Simulation summary

crystal & symmetry & functional & remark & top zone-centre optical mode [cm-1] \\
\hline
SrCdZn & P4/nmm & r²SCAN & without LO-TO splitting & 135 \\